Computed values

According to LC-ωPBE-D3(BJ)/SMD//B3LYP-D4, the aqueous cleavage of the Si-N bond of Si(NH2)3-NHSi(NH2)3 (a cluster model of silicon nitride) by HF with H3O⁺ (3 further explicit waters, etchant at 1 mol/L, its parts already together, associative path) (remark: this method missed its lab check) has a Gibbs energy of the seventh transition state relative to the separated reactants (H transfer, 25 °C) of -128.8 kJ/mol, a Gibbs free energy of intermediate 7 (adduct) relative to the separated reactants at 25 °C of -139.1 kJ/mol, a Gibbs energy of the eighth transition state relative to the separated reactants (Si-N breaks, 25 °C) of -114.3 kJ/mol and a relative free energy of the product complex (PC) at 25 °C, with the sum of the isolated reactants set to zero of -168.3 kJ/mol. According to optB88-vdW on rev-vdW-DF2 geometries, an ordered monolayer of the phosphonic acid C12H27O3P (R-PO(OH)2 → RPO3H* + ½ H2, R = dodecyl) on bare Mo(110) (3.58 molecules per nm², 1 per cell) (remark: not checked against measurements; noisy by about 0.05 eV) has a work function Φ of the uncoated substrate of 4.85 eV. According to rev-vdW-DF2 on r2SCAN+rVV10 geometries, the reaction B-N + H2 → B-H + H-N of one molecule with one B-N bond in amorphous SiBCN with 8% H (modelled as Si28B24N54C8H10) (mean over 3 typical bonds) (remark: the same calculation in r2SCAN+rVV10 missed its lab check on reaction energies; the glass is a bond-switching model; this glass's gap and easiest reactions may be those of defects; at some sites the attacked bond doesn't fully break) has a ΔE_r with respect to the isolated gas molecule and the empty glass host (exothermic if < 0) of 0.30 eV. According to PBE0-D3(BJ)//ωB97X-D3(BJ), gaseous NH2I (name: iodoamine) (remark: not checked against measurements) has an adiabatic ionization potential of 8.83 eV, an electron affinity at the fixed neutral geometry of 0.15 eV, an adiabatic electron affinity (anion is a weakly bound complex of fragments) of 1.53 eV and a vertical electron detachment energy of the weakly bound anionic fragment complex of 3.33 eV. According to HISS, a Si dangling bond (backed by three Si) near the interface of Hf0.5Zr0.5O2/SiO2 on Si(001) (0.6 Å into the Si from interface 1, the upper (001) face of Si against SiO2, Fermi level at the VBM of Si, against H2 molecules) (remark: one site in one model; not checked against measurements) has a formation energy of the defect in charge state +1 relative to the same site passivated by hydrogen of 1.18 eV, a formation energy of the defect in charge state 0 relative to the same site passivated by hydrogen of 1.24 eV and a formation energy of the defect in charge state -1 relative to the same site passivated by hydrogen of 2.40 eV. At the ωB97M-V//ωB97X-D3(BJ) level, gaseous SnHCl3 (name: trichlorohydridotin) (remark: not checked against measurements) shows a first vertical ionization energy of 11.89 eV, an adiabatic ionization potential of 10.96 eV, an electron affinity at the fixed neutral geometry of 0.36 eV, an adiabatic electron affinity of 1.85 eV and a first VDE of the corresponding monoanion of 3.25 eV. At the ωB97M-V/SMD//B3LYP-D4 level, the oxidation of the Ge–Ge bond in the germanium cluster model Ge(GeH3)(OH)2–GeH3 by peracetic acid in aqueous solution (3 further explicit waters, etchant at 1 mol/L, multistep oxidation) (remark: this method missed its lab check) shows a ΔE_elec of the reactant complex vs. separated reactants of -50.3 kJ/mol, a ΔE_elec of TS1 (Ge–O formation, 2 H transfers) vs. separated reactants of 16.5 kJ/mol, an adduct-intermediate electronic energy measured from the reactants at infinite separation of -0.4 kJ/mol, an electronic energy of the second transition state relative to the separated reactants (Ge-O forms, Ge-Ge breaks and O-O breaks) of 50.1 kJ/mol and an electronic energy of the post-reaction complex with respect to the separated reactants of -433.0 kJ/mol. According to DD-r2SCAN, P incorporated on the Si sublattice in sinoite (Si2N2O) (in its lowest form at each charge) (remark: not checked against measurements) has a lowest principal value of the force dipole tensor at defect charge q = -1, Fermi level at the top of the valence band (positive when it dilates the crystal) of -3.1 eV, a second-largest principal value of the elastic dipole tensor P_ij at q = -1 with the Fermi level at the valence band edge (positive sign for expansion) of 6.0 eV and a P_max(q = -1, E_F = E_VBM), largest eigenvalue of the elastic dipole tensor (positive = expansion) of 14.8 eV.